crystal & symmetry & case & theory & remark & result & experiment \\
\hline
PbHgS2 & P-6m2 & - & rev-vdW-DF2 & - & average volume per atom 32.5 A^3/atom & - \\
Pb$_2$AlNbO$_6$ & #123 & +1.5% (001) biaxial strain & HSE06@PBE & - & calculated direct band gap 2.209 eV & - \\
PbSi$_5$N$_8$ & #166 & - & HSE06@PBE & - & calculated direct band gap 2.185 eV & - \\
La$_2$CoNi$_7$Zn$_2$ & #187 & - & r2SCAN meta-GGA & - & electronic density of states near the Fermi level (within about 0.4 eV) 0.770 states/eV per atom; spin polarization near the Fermi level -38.87 %; maximum local spin moment 1.495 μ_B & - \\
TiZr$_2$NbSi$_4$ & #47 & (001) in-plane biaxial strain of +2.4%, no out-of-plane cell relaxation & DFT (PBE) & - & electronic density of states near the Fermi level (within about 0.2 eV) 0.534 states/eV per atom & - \\
HfTiV$_2$O$_8$ & #35 & - & DFT (PBEsol) & - & calculated band gap 0.00 eV & - \\
Sn4S5TeSe2 & Cm & - & DFT (PBE) & doubtful: it includes the strain energy of another functional's geometry & formation energy from the elements -0.29 eV/atom & - \\
Ba$_2$SrSi$_6$N$_2$O$_{12}$ & #143 & P = 12 GPa & HSE06@PBE & - & calculated band gap 6.76 eV & - \\
B$_6$N$_5$P & #8 & - & TPSS & - & calculated band gap 0.00 eV & - \\
tetragonal scheelite NaO$_4$I & - & - & GLLB-SC & - & calculated direct band gap 4.589 eV & - \\
Li$_2$BiNbO$_6$ & #146 & +1% (10$\bar{1}$0) biaxial strain & DFT (PBE) & - & average volume per atom 11.6 A^3/atom & - \\
KBBF (KBe$_2$BO$_3$F$_2$) & - & -1.5% (0001) biaxial strain & DFT (PBE) & - & wavenumber of the lowest-lying optical phonon at the Brillouin zone centre (negative if imaginary) 70.05 cm^-1; direction-averaged optical dielectric constant 2.153; orientationally averaged refractive index in the long-wavelength limit 1.467; birefringence (n$_e$ − n$_o$) -0.086 & unstrained KBe2BO3F2 (R32): refractive index 1.41 (at 400 nm, along c), size of the birefringence 0.08 (single crystal, at 200 nm) \\